the niobium cobalt boride Nb₂Co₃B₂ (C2/m) was studied in r2SCAN, where its elastic constant C11 equals 468 GPa, its elastic constant C12 equals 199 GPa, its elastic constant C13 equals 93.0 GPa, its elastic constant C22 equals 377 GPa, its elastic constant C23 equals 175 GPa and its elastic constant C33 equals 445 GPa.